compound & symmetry & lab value & theory & result \\
\hline
Zn3YSi & I4mm & - & r2SCAN & resistivity ρ_a at T = 300 K 12 μΩ cm; resistivity ρ_c at T = 300 K 27 μΩ cm \\
CuMg2 & Fddd & resistivity = 11.9 μΩ cm (298 K) & r2SCAN & resistivity ρ_a at T = 300 K 5.4 μΩ cm; b-axis resistivity at 300 K 6.8 μΩ cm; resistivity ρ_c at T = 300 K 7.5 μΩ cm \\